Simulation summary

adsorbate-free CoSi$_{2}$(111) cut to expose an intact Si-Co-Si sandwich layer, C atom (bonded to 3 H and N; one of 4 alike) of intact adsorbed Zr(NEtMe)4, 0.91 nm⁻² coverage by r²SCAN+rVV10 -> shortest bond length C-H 1.09 Å, longest bond length C-H 1.10 Å, bond length C-N 1.48 Å, height above the adsorbate-free surface's top heavy atom 2.5 Å
the reaction CH3N* → CH2N* + H* on Co(0001) by harmonic transition-state theory on optB88-vdW//rev-vdW-DF2 (remark: the same calculation in rev-vdW-DF2 missed its lab check on barriers) -> log10 of the forward rate constant in s⁻¹ (200 °C) 5.4, log10 of the forward rate constant in s⁻¹ (300 °C) 6.6, log10 of the forward rate constant in s⁻¹ (400 °C) 7.5, log10 of the backward rate constant in s⁻¹ (300 °C, per site at unit coverages) 7.3
gas-phase reaction Ta(OEt)5 + H2 → TaH(OEt)4 + EtOH by ωB97M(2)//PBE0-D3(BJ) (remark: not checked against measurements; the saddle lies below the separated products) -> activation enthalpy at 298 K (one step, from separated reactants) 113.9 kJ/mol
bare Ru(0001) slab, reaction [C4H9N]H* + HfCl4 → [C4H9N]HfCl3* + HCl at a full inhibitor layer of butylamine (bound by BuNH2 → C4H10N* + ½ H2; 2.5 per nm²), A = 1.57 nm² per cell by r²SCAN+rVV10 (remark: not checked against measurements; the separated products may be too high) -> reaction energy (from the separated reactants to the separated products) 1.38 eV
aqueous cleavage of the Si-N bond of SiF3-NHSiH3 (a cluster model of silicon nitride) by water (helped by NH4⁺), 1 M etchant, 3 more waters treated explicitly, associative channel by r²SCAN-D4/SMD//B3LYP-D4 (remark: this method missed its lab check; ωB97M-V's Si-N barriers are far below those from measured etch rates) -> Gibbs energy barrier at 25 °C (largest rise from the reactants or any minimum reached first) 29.8 kJ/mol, log10 of the Eyring rate per bond in s⁻¹ (25 °C, 1 mol/L of etchant) 7.6
an extra Mo atom in amorphous TiO2, charge +4, mean over cells' lowest sites by r²SCAN (remark: this method missed its lab check; a learned potential made the glass; charge or spin leaves the guest in some cells) -> distance from Mo to its nearest atom 1.90 Å
restructured a-SiO$_{2}$ with OH groups after adsorption of 2.8 HCl molecules per nm², surface area of 1.45 nm² per cell by rev-vdW-DF2//r²SCAN+rVV10 (remark: a rebuilt layer, which a real surface needn't reach; one patch of a glass that a learned potential made) -> shift of the vacuum level from the unmodified surface (against the potential deep in the slab) 0.70 eV
AlN, nearest-neighbor Si$_\text{Al}$–O$_\text{N}$ pair, charge 0, atom: Si with 3 N at 1.83 to 1.86 Å, part of the defect by r²SCAN -> Bader charge of Si (ground state) 1.67 e
initially clean monoclinic HfO$_{2}$($\bar{1}$11) with 6.9 HCl per nm² adsorbed, reaction HCl(g) → HCl(surface, split or whole), surface area of 1.31 nm² per cell by HSE06//r²SCAN+rVV10 (remark: not checked against measurements; a rebuilt layer, which a real surface needn't reach) -> mean reaction energy (from zero up to this coverage) -1.19 eV, mean reaction energy (from 5.3 per nm² up to this coverage) -0.53 eV
diamond cubic Si [Fd-3m], interstitial Tc, charge -1, spin 1, about Td symmetry, nucleus: Si with 4 Si at 2.35 to 2.36 Å, 4.49 Å from the atom with the most spin, mean of 12 alike by PBEsol on HSE06 geometries (remark: sensitive to the k-mesh) -> net spin on the atom (in its Voronoi cell) 0.013 electrons
amorphous SiC:H with a hydrogen content of 42 at.% (simulation cell Si$_{40}$C$_{44}$H$_{60}$), reaction Si-Si + NH3 → Si-NH2 + H-Si of one molecule with one Si-Si bond, at a representative 2.21 Å Si–Si bond, attacked Si coordinated by 1 H, 2 C and 1 Si, leaving Si by 3 C and 1 Si at 88°, 100° and 115° to the bond by rev-vdW-DF2 on r²SCAN+rVV10 geometries (remark: not checked against measurements; the glass is a bond-switching model) -> energy of the molecule beside the bond before it reacts (relative to the free gas and the empty glass) 0.01 eV
hexagonal Lu$_{8}$Te [#189], r2SCAN-optimized geometry by r²SCAN + Boltzmann transport with a constant mean free path (remark: this method missed its lab check; so anisotropic that a polycrystal's value can lie far from the mean) -> apparent carrier density from the size of the mean Hall coefficient at 295 K 2.85 ×10²² cm⁻³, Hall mobility at 295 K per nm of mean free path 0.987 cm²/(V s)
gas-phase ion-pair formation e⁻ + Ga(OEt) → Ga⁺ + OEt⁻ + e⁻ by ωB97M-V//ωB97X-D3(BJ) (remark: not checked against measurements) -> thermochemical threshold energy at 0 K 8.35 eV
amorphous indium-zinc oxide (1:3 In:Zn), O atom (bonded to 1 In and 4 Zn; 2.92 Å from the defect) at an O vacancy holding two H (charge 0; as two H on metals; the missing O was bonded to 1 In and 3 Zn; nearest metals Zn at 2.1 Å, Zn at 2.1 Å, Zn at 2.3 Å, In at 2.3 Å and Zn at 3.2 Å) by LAK on r²SCAN geometries (remark: such values missed their lab check; a learned potential made the glass) -> quadrupole coupling C_Q of ¹⁷O 1.42 MHz
gaseous GaHI2, name: hydridodiiodogallium by CCSD(T)//ωB97X-D3(BJ) -> vertical ionization energy 9.53 eV
Dy-doped monoclinic ZrO$_{2}$ (P21/c) with Dy on 18.8% of cation sites and charge-compensating vacancies on 4.69% of O sites, zero external stress, random alloy modelled by one Zr$_{26}$Dy$_{6}$O$_{61}$ SQS by r²SCAN (remark: not checked against measurements; the polar phase is strongly distorted; a more distorted form of the stress-free polar phase is lower) -> energy relative to the polar Pca21 phase -23.5 meV per formula unit
orthorhombic NbRhP [#62], r2SCAN cell and atomic positions, with c > a > b by LAK + Boltzmann transport with a constant relaxation time (remark: the same calculation in r2SCAN missed its lab check on Hall coefficients for a constant mean free path; a component's sign depends on the scattering that is assumed) -> ordinary weak-field Hall coefficient at 295 K (negative if electron-like) (field along a) 0.251 ×10⁻¹⁰ m³/C, ordinary weak-field Hall coefficient at 295 K (negative if electron-like) (field along b) -3.50 ×10⁻¹⁰ m³/C, ordinary weak-field Hall coefficient at 295 K (negative if electron-like) (field along c) 0.319 ×10⁻¹⁰ m³/C, ordinary weak-field Hall coefficient at 295 K (negative if electron-like) (averaged over directions) -0.975 ×10⁻¹⁰ m³/C
4H-SiC [#186], point defect W$_\text{i}$, 4H polytype, charge 0, atom: C with 4 Si at 1.87 to 2.02 Å and 1 W at 2.33 Å, 2.3 Å from the defect by HSE06 ΔSCF on r²SCAN geometries (remark: such values missed their lab check) -> core-level C 1s binding-energy shift (relative to the same site in the perfect crystal) 0.46 eV, core-level C 1s binding-energy shift (relative to the mean over C's sites in the perfect crystal) 0.48 eV
beta-Si$_{3}$N$_{4}$, nearest-neighbor H$_\text{i}$–B$_\text{Si}$ pair, in the q = 0 charge state by r²SCAN (remark: such values missed their lab check) -> initial-state Si 2p binding-energy shift from the perfect crystal (mean over 2 atoms 2.8 Å from the defect's centre) -0.20 eV, initial-state Si 2p binding-energy shift from the perfect crystal (one atom 3.1 Å from the defect's centre) -0.03 eV, initial-state N 1s binding-energy shift from the perfect crystal (one atom 3.2 Å from the defect's centre) 0.03 eV, initial-state Si 2p binding-energy shift from the perfect crystal (one atom 3.5 Å from the defect's centre) -0.07 eV, initial-state Si 2p binding-energy shift from the perfect crystal (one atom 3.6 Å from the defect's centre) 0.11 eV, initial-state Si 2p binding-energy shift from the perfect crystal (one atom 3.7 Å from the defect's centre) 0.07 eV
the gas-phase dissociative ionization e⁻ + GaMe2(SMe) → GaMe2⁺ + SMe + 2 e⁻ by PBE0-D3(BJ)//ωB97X-D3(BJ) (remark: not checked against measurements) -> thermochemical threshold energy at 0 K 9.42 eV
Ir(111) with one fcc-bound O atom per four top-layer Ir atoms (2×2 periodicity), Cl atom (bonded to Ir of the surface) of reacted SiMe3Cl (split into C3H9Si (on O) and Cl (on Ir)), 0.98 nm⁻² coverage by r²SCAN ΔSCF on r²SCAN+rVV10 geometries (remark: not checked against measurements; other products may be lower) -> core-level Cl 2p3/2 binding-energy shift (relative to Cl bonded to Si in gaseous SiMe3Cl, after adding the adsorbate-free surface's work function) -2.58 eV, initial-state part of the Cl 2p3/2 shift (relative to Cl bonded to Si in gaseous SiMe3Cl, after adding the adsorbate-free surface's work function) 0.62 eV, final-state (screening) part of the Cl 2p3/2 shift (relative to Cl bonded to Si in gaseous SiMe3Cl, after adding the adsorbate-free surface's work function) -3.20 eV
single gas-phase pair of neutral Ne and K atoms, zero of energy at infinitely separated atoms, lowest electronic state obtained by scalar-relativistic Hartree-Fock (remark: not checked against measurements) -> interaction energy (1.5 Å apart) 9.017 eV, interaction energy (1.6 Å apart) 6.114 eV, interaction energy (1.8 Å apart) 2.780 eV, interaction energy (2 Å apart) 1.280 eV, interaction energy (2.2 Å apart) 0.620 eV, interaction energy (2.4 Å apart) 0.332 eV
gaseous InH(NEt2)⁺, singlet, cation of: (diethylamido)hydridoindium by ωB97X-D3(BJ) -> zero-point energy 3.968 eV
a free-standing (101) film of 2 cation layers cut from tetragonal (P42/nmc) ZrO2, indexed on a 3.6 × 3.6 × 5.2 Å cell, with 4 × (O replaced by 2 F) on each face per 45 Å² cell by r²SCAN+rVV10 (remark: not checked against measurements; the film left that phase as it relaxed, and what it became depends on the search; the phase may yet survive in DFT) -> spacing between cation layers 1 and 2 (counted from the surface, mean of both faces) 3.720 Å